First-principles data

Q: What does CCSD(T)//ωB97X-D3(BJ) give for the gas-phase dissociative electron attachment e⁻ + SiMe2(OEt)2 → SiMe2(OEt)⁻ + OEt (remark: not checked against measurements; a structure keeps a stray imaginary mode)?
A: The E_th (thermochemical, 0 K) is 4.25 eV.